Relaxed structures from a DFT study of Si on Ga's site at the P core of the perfect 60° dislocation in GaP (F-43m)

They can include metastable forms and reference structures, such as a clean host or a free molecule. Learned potentials proposed many of the starting structures, and made any amorphous part.

The defect in the dipole's cell (Ga287P288Si, charge +1), relaxed in r2SCAN:
576
Lattice="18.2202 -18.9769 -0.8794 21.7806 18.9769 0.4988 0 0 15.4207" pbc="T T T"
P 23.851 -0.415 -0.227
P 22.12 -3.564 0.001
Ga 17.62 -2.768 -0.014
Ga 24.337 -2.758 0.005
P 20.066 -6.72 0.145
Ga 22.282 -5.932 0.125
P 15.469 -3.603 0.068
P 19.865 -16.208 0.192
Ga 15.509 -15.415 0.246
Ga 22.152 -15.409 0.192
P 22.298 -13.037 0.219
Ga 24.563 -12.27 0.236
Ga 17.866 -12.246 0.246
P 17.905 -9.885 0.246
P 24.619 -9.878 0.214
Ga 20.119 -9.086 0.204
P 26.88 -6.656 0.19
Ga 15.634 -5.953 0.204
P 29.166 -3.297 0.175
P 15.652 -13.056 0.304
Ga 26.873 -9.078 0.252
Ga 29.132 -5.76 0.254
P 10.658 -0.659 0.264
Ga 13.525 -9.117 0.361
P 13.468 -6.788 0.363
Ga 11.184 -2.934 0.389
P 11.329 -9.893 0.482
Ga 31.624 -2.634 0.469
Ga 9.105 -6.132 0.589
P 38.897 -0.418 0.636
P 6.883 -6.783 0.694
P 9.093 -3.841 0.708
P 32.25 -0.312 0.704
Ga 34.563 0.427 0.666
Ga 4.984 -2.75 0.843
P 35.066 2.761 0.804
Ga 33.121 6.771 0.923
P 5.537 -0.426 1.04
Ga 7.904 0.28 1.048
Ga 1.177 0.423 1.011
Ga 30.907 3.813 0.964
P 30.896 6.109 1.021
P 8.592 2.664 1.114
P 28.749 3.006 1.117
Ga 28.668 9.88 1.123
Si 10.919 3.347 1.226
P 10.885 5.705 1.21
Ga 26.499 6.807 1.197
P 13.125 9.068 1.233
P 26.462 9.131 1.216
P 24.338 5.95 1.307
Ga 13.155 6.644 1.283
P 19.875 9.08 1.331
Ga 15.388 9.869 1.304
Ga 22.093 9.886 1.307
P 22.147 12.248 1.336
P 15.448 12.263 1.31
Ga 24.363 13.066 1.297
P 15.629 2.726 1.409
Ga 17.849 3.548 1.438
Ga 24.464 3.6 1.364
P 17.697 5.916 1.359
Ga 19.918 6.715 1.356
Ga 17.722 13.033 1.352
P 17.917 15.402 1.412
P 24.535 15.423 1.376
Ga 20.205 16.214 1.42
P 13.875 -0.512 1.492
P 22.314 2.752 1.451
Ga 16.027 0.365 1.595
P 20.528 -0.421 1.677
P 27.162 -0.34 1.701
Ga 22.697 0.405 1.661
P 18.759 -3.571 1.935
Ga 20.946 -2.769 1.899
P 25.574 -3.515 1.975
Ga 14.351 -2.822 1.981
Ga 27.828 -2.657 2.03
Ga 29.073 0.872 1.961
Ga 18.794 -15.404 2.126
Ga 21.191 -12.242 2.147
P 21.241 -9.871 2.134
Ga 23.479 -9.087 2.132
P 16.745 -6.739 2.132
P 23.447 -6.706 2.068
Ga 18.935 -5.932 2.065
Ga 25.684 -5.899 2.093
P 16.547 -16.229 2.16
P 18.953 -13.039 2.166
Ga 14.599 -12.238 2.245
P 28.003 -9.935 2.189
Ga 16.808 -9.092 2.179
P 30.266 -6.621 2.211
P 14.613 -9.898 2.273
Ga 12.371 -6.031 2.308
P 12.255 -3.708 2.296
Ga 10.227 -9.157 2.432
Ga 32.556 -5.887 2.352
P 32.714 -3.499 2.403
P 10.201 -6.851 2.49
Ga 35.064 -2.752 2.465
Ga 5.842 -5.97 2.645
P 35.576 -0.416 2.582
Ga 37.864 0.405 2.572
P 5.928 -3.631 2.748
Ga 8.139 -2.976 2.675
Ga 31.364 0.693 2.674
Ga 34.104 3.645 2.751
P 34.176 5.973 2.83
P 2.213 -0.397 2.932
P 31.901 2.965 2.861
P 8.757 -0.704 3.012
Ga 4.506 0.41 2.96
P 5.041 2.751 2.986
Ga 7.39 3.492 3.047
Ga 29.805 6.838 2.972
P 29.774 9.146 3.029
P 12.109 2.644 3.124
Ga 27.651 3.763 3.066
P 7.46 5.88 3.051
P 27.609 6.073 3.108
Ga 9.74 6.608 3.137
Ga 12.009 9.921 3.142
P 14.306 5.89 3.24
Ga 23.231 6.738 3.239
P 16.519 9.08 3.241
P 23.185 9.092 3.227
Ga 25.379 9.911 3.159
P 25.412 12.252 3.209
Ga 12.601 0.215 3.284
P 25.572 2.804 3.298
Ga 14.415 3.51 3.276
P 21.039 5.922 3.288
Ga 16.553 6.7 3.276
Ga 18.762 9.869 3.258
P 18.824 12.239 3.277
Ga 21.066 13.043 3.273
P 21.261 15.407 3.337
Ga 23.51 16.239 3.318
P 19.001 2.749 3.389
Ga 21.19 3.562 3.365
P 17.196 -0.426 3.569
P 23.851 -0.415 3.629
Ga 19.371 0.394 3.566
Ga 25.983 0.479 3.584
Ga 17.621 -2.769 3.841
P 15.472 -3.606 3.927
P 22.121 -3.563 3.857
Ga 24.337 -2.758 3.86
P 19.868 -16.208 4.042
Ga 22.158 -15.411 4.041
P 20.066 -6.72 4.001
P 26.881 -6.658 4.041
Ga 22.283 -5.932 3.981
P 29.166 -3.297 4.029
Ga 15.509 -15.415 4.101
P 22.299 -13.038 4.072
Ga 24.565 -12.272 4.098
Ga 17.866 -12.247 4.101
P 17.905 -9.885 4.102
P 24.621 -9.879 4.068
Ga 20.12 -9.086 4.06
Ga 26.877 -9.083 4.104
Ga 15.636 -5.955 4.06
Ga 29.132 -5.76 4.108
P 10.656 -0.65 4.128
P 15.652 -13.056 4.158
Ga 13.525 -9.118 4.216
P 13.469 -6.789 4.218
Ga 11.186 -2.926 4.246
P 11.329 -9.894 4.337
Ga 31.624 -2.634 4.324
Ga 9.106 -6.13 4.444
P 6.884 -6.782 4.549
P 38.897 -0.418 4.49
Ga 34.564 0.427 4.52
P 9.095 -3.838 4.564
P 32.25 -0.312 4.559
Ga 4.978 -2.753 4.701
P 35.066 2.761 4.659
Ga 30.908 3.813 4.819
Ga 33.121 6.77 4.779
P 5.513 -0.43 4.896
Ga 7.85 0.293 4.912
Ga 1.178 0.424 4.864
P 30.897 6.109 4.877
P 8.481 2.628 4.975
P 28.75 3.006 4.973
Ga 28.669 9.88 4.979
Ga 10.872 3.334 5.08
P 10.879 5.779 5.074
Ga 13.126 6.666 5.145
Ga 26.499 6.807 5.052
P 13.133 9.086 5.09
P 26.462 9.132 5.071
Ga 24.464 3.6 5.22
P 17.694 5.915 5.216
P 24.338 5.95 5.162
Ga 19.915 6.713 5.211
P 19.874 9.079 5.186
Ga 15.391 9.879 5.161
Ga 22.091 9.885 5.162
P 22.145 12.246 5.191
P 15.451 12.27 5.165
Ga 17.724 13.037 5.207
Ga 24.361 13.064 5.153
P 24.531 15.422 5.232
P 13.853 -0.504 5.337
P 15.602 2.728 5.255
P 22.314 2.752 5.307
Ga 17.828 3.545 5.286
P 17.919 15.405 5.267
Ga 20.206 16.216 5.275
Ga 16.006 0.368 5.444
P 20.526 -0.421 5.533
Ga 22.696 0.405 5.517
P 27.162 -0.339 5.557
P 18.758 -3.571 5.791
P 25.575 -3.515 5.83
Ga 14.344 -2.809 5.83
Ga 20.945 -2.769 5.755
Ga 29.074 0.872 5.815
P 23.447 -6.706 5.924
Ga 18.935 -5.931 5.921
Ga 25.685 -5.9 5.946
Ga 27.829 -2.656 5.885
P 16.549 -16.229 6.014
Ga 18.795 -15.404 5.979
P 18.953 -13.04 6.021
Ga 21.191 -12.243 6.002
P 21.242 -9.872 5.989
Ga 16.808 -9.092 6.035
Ga 23.48 -9.086 5.987
P 16.745 -6.739 5.989
Ga 14.599 -12.238 6.1
P 14.614 -9.898 6.129
P 27.997 -9.915 6.054
P 30.267 -6.615 6.067
Ga 12.371 -6.03 6.162
Ga 32.557 -5.883 6.207
P 12.255 -3.708 6.151
Ga 10.227 -9.157 6.287
P 10.201 -6.851 6.345
P 32.715 -3.496 6.259
Ga 35.065 -2.75 6.32
P 35.577 -0.415 6.437
Ga 37.865 0.405 6.426
Ga 5.842 -5.97 6.5
Ga 8.139 -2.973 6.533
Ga 31.365 0.693 6.529
P 5.928 -3.632 6.602
Ga 34.105 3.645 6.607
P 31.902 2.965 6.716
P 34.177 5.973 6.685
P 2.205 -0.398 6.789
Ga 4.493 0.412 6.822
Ga 29.805 6.837 6.827
P 8.756 -0.705 6.858
P 5.011 2.751 6.854
Ga 7.353 3.481 6.895
Ga 27.65 3.763 6.921
P 7.462 5.876 6.907
P 29.774 9.146 6.884
P 12.163 2.612 7.029
P 27.609 6.073 6.963
Ga 9.743 6.634 6.981
Ga 12.008 9.929 6.997
Ga 25.378 9.911 7.014
Ga 14.4 3.5 7.149
P 14.302 5.89 7.088
P 21.038 5.922 7.143
Ga 16.543 6.7 7.13
Ga 23.23 6.738 7.094
P 16.52 9.081 7.095
P 23.185 9.092 7.082
Ga 18.761 9.87 7.114
P 18.824 12.24 7.132
P 25.412 12.252 7.064
Ga 21.065 13.043 7.128
Ga 12.613 0.238 7.161
P 18.991 2.75 7.24
P 25.571 2.804 7.153
Ga 21.183 3.561 7.217
P 21.26 15.406 7.193
Ga 23.506 16.239 7.175
P 17.187 -0.423 7.419
Ga 19.363 0.396 7.419
Ga 25.982 0.479 7.439
P 23.851 -0.415 7.485
P 22.12 -3.563 7.713
Ga 17.616 -2.765 7.696
Ga 24.337 -2.759 7.715
Ga 22.283 -5.931 7.836
P 15.467 -3.601 7.779
P 19.856 -16.208 7.903
Ga 22.14 -15.409 7.902
P 22.297 -13.037 7.929
Ga 24.565 -12.272 7.946
P 24.62 -9.877 7.924
Ga 20.121 -9.087 7.915
P 20.066 -6.72 7.857
P 26.88 -6.648 7.9
Ga 15.633 -5.95 7.914
P 29.167 -3.294 7.885
Ga 15.512 -15.416 7.957
P 15.653 -13.056 8.014
Ga 17.867 -12.247 7.957
P 17.906 -9.885 7.958
Ga 26.873 -9.069 7.962
Ga 29.133 -5.756 7.964
P 10.657 -0.654 7.976
Ga 13.525 -9.118 8.071
P 13.469 -6.789 8.073
Ga 11.182 -2.925 8.099
P 11.329 -9.894 8.192
Ga 31.625 -2.632 8.18
Ga 9.105 -6.132 8.299
P 38.894 -0.418 8.346
P 6.883 -6.784 8.404
P 9.094 -3.843 8.419
P 32.251 -0.311 8.414
Ga 34.565 0.428 8.376
P 35.069 2.761 8.515
Ga 4.978 -2.752 8.554
Ga 33.121 6.771 8.634
P 5.516 -0.431 8.749
Ga 1.173 0.424 8.722
Ga 30.908 3.813 8.674
P 30.897 6.108 8.732
Ga 7.858 0.297 8.757
P 8.486 2.63 8.818
P 28.75 3.007 8.827
Ga 28.667 9.879 8.834
Ga 10.9 3.321 8.933
P 10.88 5.776 8.919
Ga 26.498 6.807 8.907
P 13.133 9.087 8.943
P 26.461 9.131 8.926
P 24.337 5.949 9.017
Ga 13.124 6.665 8.991
P 19.874 9.08 9.041
Ga 15.39 9.88 9.014
Ga 22.091 9.885 9.017
P 22.145 12.247 9.046
P 15.452 12.271 9.02
Ga 24.361 13.065 9.008
P 15.614 2.731 9.117
Ga 17.832 3.546 9.147
Ga 24.46 3.6 9.074
P 17.693 5.916 9.069
Ga 19.913 6.714 9.066
Ga 17.724 13.037 9.062
P 17.918 15.405 9.123
P 24.531 15.422 9.087
Ga 20.204 16.216 9.131
P 13.857 -0.506 9.203
P 22.308 2.752 9.161
Ga 16.007 0.372 9.301
P 20.522 -0.42 9.387
P 27.163 -0.339 9.412
Ga 22.693 0.405 9.371
P 18.755 -3.569 9.646
Ga 20.943 -2.768 9.61
P 25.575 -3.514 9.688
Ga 14.344 -2.807 9.687
Ga 27.829 -2.656 9.741
Ga 29.074 0.872 9.669
Ga 18.795 -15.404 9.841
P 21.242 -9.872 9.845
Ga 23.48 -9.086 9.841
P 16.742 -6.735 9.844
P 23.447 -6.706 9.78
Ga 18.933 -5.93 9.776
Ga 25.684 -5.899 9.805
P 16.548 -16.229 9.874
P 18.953 -13.04 9.878
Ga 21.191 -12.243 9.857
P 27.997 -9.914 9.906
Ga 16.807 -9.089 9.89
P 30.267 -6.614 9.922
Ga 14.599 -12.238 9.956
P 14.613 -9.897 9.984
Ga 12.37 -6.03 10.016
P 12.254 -3.709 10.003
Ga 10.227 -9.158 10.142
Ga 32.557 -5.883 10.062
P 32.715 -3.496 10.114
P 10.201 -6.852 10.2
Ga 35.065 -2.75 10.176
P 35.577 -0.415 10.293
Ga 37.865 0.405 10.284
Ga 5.842 -5.97 10.355
Ga 8.139 -2.973 10.385
Ga 31.365 0.693 10.384
P 5.929 -3.632 10.456
Ga 34.105 3.645 10.462
P 34.177 5.973 10.541
P 2.206 -0.398 10.644
P 31.902 2.965 10.571
P 8.761 -0.705 10.705
Ga 4.494 0.411 10.672
P 5.012 2.751 10.706
Ga 7.354 3.481 10.731
Ga 29.805 6.837 10.682
P 29.773 9.145 10.739
Ga 27.65 3.763 10.776
P 7.463 5.876 10.757
P 27.609 6.073 10.818
Ga 9.743 6.635 10.818
Ga 12.008 9.93 10.848
P 12.166 2.615 10.915
P 14.303 5.891 10.939
Ga 23.23 6.738 10.948
P 16.52 9.082 10.949
P 23.185 9.092 10.937
Ga 25.379 9.911 10.87
P 25.412 12.252 10.919
Ga 12.612 0.243 11.022
P 25.571 2.804 11.007
Ga 14.403 3.502 11.006
P 21.038 5.922 10.997
Ga 16.544 6.701 10.982
Ga 18.762 9.87 10.968
P 18.824 12.24 10.987
Ga 21.066 13.043 10.983
P 21.26 15.407 11.048
Ga 23.507 16.239 11.029
P 18.991 2.751 11.101
Ga 21.183 3.561 11.076
P 17.188 -0.421 11.276
P 23.85 -0.414 11.338
Ga 19.364 0.397 11.276
Ga 25.982 0.48 11.294
P 15.463 -3.595 11.638
P 22.12 -3.563 11.566
Ga 17.616 -2.764 11.552
Ga 24.336 -2.757 11.57
P 20.065 -6.719 11.711
Ga 22.282 -5.931 11.691
P 29.166 -3.297 11.741
P 19.867 -16.208 11.763
Ga 15.509 -15.415 11.813
Ga 22.157 -15.411 11.763
P 22.299 -13.038 11.786
Ga 24.564 -12.272 11.793
Ga 17.866 -12.246 11.812
P 17.905 -9.885 11.812
P 24.62 -9.879 11.78
Ga 20.119 -9.086 11.769
Ga 26.876 -9.081 11.819
P 26.881 -6.656 11.758
Ga 15.631 -5.946 11.772
Ga 29.133 -5.76 11.82
P 10.658 -0.656 11.83
P 15.652 -13.056 11.87
Ga 13.525 -9.117 11.926
P 13.468 -6.787 11.928
Ga 11.183 -2.927 11.95
P 11.329 -9.894 12.048
Ga 31.624 -2.634 12.035
Ga 9.105 -6.132 12.154
P 38.897 -0.418 12.203
Ga 34.564 0.427 12.232
P 6.883 -6.784 12.259
P 9.095 -3.842 12.273
P 32.25 -0.312 12.27
Ga 4.979 -2.753 12.408
P 35.066 2.761 12.371
Ga 30.908 3.812 12.529
Ga 33.121 6.77 12.489
P 5.515 -0.43 12.602
Ga 7.855 0.293 12.6
Ga 1.178 0.424 12.579
P 30.896 6.108 12.587
P 8.485 2.629 12.662
P 28.749 3.005 12.682
Ga 28.668 9.879 12.689
Ga 10.875 3.338 12.784
P 10.88 5.781 12.765
Ga 13.128 6.667 12.839
Ga 26.499 6.807 12.762
P 13.134 9.087 12.796
P 26.462 9.131 12.781
Ga 24.463 3.6 12.929
P 17.695 5.916 12.922
P 24.337 5.95 12.872
Ga 19.915 6.714 12.92
P 19.874 9.079 12.896
Ga 15.391 9.88 12.867
Ga 22.091 9.885 12.872
P 22.146 12.247 12.902
P 15.451 12.27 12.875
Ga 17.724 13.037 12.917
Ga 24.362 13.065 12.863
P 24.532 15.422 12.942
P 15.604 2.73 12.98
P 22.313 2.752 13.015
Ga 17.83 3.547 13.008
P 17.919 15.405 12.978
Ga 20.206 16.216 12.986
P 13.854 -0.489 13.067
P 20.526 -0.421 13.241
Ga 16.013 0.372 13.16
Ga 22.695 0.405 13.226
P 27.162 -0.339 13.267
P 18.757 -3.57 13.499
P 25.574 -3.514 13.541
Ga 14.341 -2.8 13.549
Ga 20.944 -2.769 13.465
Ga 29.073 0.871 13.53
P 23.447 -6.706 13.634
Ga 18.934 -5.931 13.63
Ga 27.828 -2.656 13.596
P 16.547 -16.229 13.727
Ga 18.794 -15.404 13.694
P 18.953 -13.039 13.732
Ga 21.191 -12.242 13.712
P 21.241 -9.871 13.7
Ga 16.807 -9.091 13.744
Ga 23.479 -9.087 13.696
P 16.744 -6.737 13.697
Ga 25.684 -5.899 13.659
Ga 14.598 -12.237 13.811
P 14.613 -9.897 13.839
P 28.001 -9.933 13.772
P 30.266 -6.621 13.778
Ga 12.37 -6.029 13.872
Ga 32.556 -5.887 13.918
P 12.253 -3.706 13.858
Ga 10.227 -9.157 13.998
P 32.714 -3.499 13.97
Ga 35.064 -2.752 14.031
P 10.201 -6.851 14.056
P 35.576 -0.416 14.148
Ga 37.865 0.405 14.138
Ga 5.843 -5.97 14.21
Ga 8.142 -2.974 14.24
Ga 31.365 0.693 14.239
P 5.931 -3.629 14.311
Ga 34.104 3.645 14.317
P 31.901 2.965 14.427
P 34.176 5.973 14.396
P 2.213 -0.397 14.501
Ga 4.507 0.41 14.533
Ga 29.805 6.837 14.537
P 8.769 -0.699 14.55
P 5.039 2.75 14.573
Ga 7.389 3.492 14.579
Ga 27.651 3.763 14.631
P 7.458 5.878 14.615
P 29.774 9.146 14.595
P 27.609 6.073 14.673
Ga 9.736 6.611 14.66
Ga 12.009 9.921 14.705
Ga 25.38 9.912 14.725
P 12.126 2.647 14.816
P 14.309 5.891 14.79
Ga 16.554 6.702 14.838
Ga 23.231 6.739 14.804
P 16.52 9.081 14.804
P 23.186 9.092 14.792
Ga 18.763 9.87 14.824
P 18.824 12.24 14.842
P 25.413 12.253 14.774
Ga 21.066 13.043 14.839
Ga 12.623 0.229 14.907
P 25.572 2.804 14.862
Ga 14.422 3.512 14.883
Ga 21.19 3.562 14.929
P 21.039 5.923 14.853
P 21.262 15.407 14.904
Ga 23.51 16.239 14.885
P 19 2.75 14.953
P 17.195 -0.425 15.13
Ga 19.371 0.395 15.131
Ga 25.982 0.479 15.149
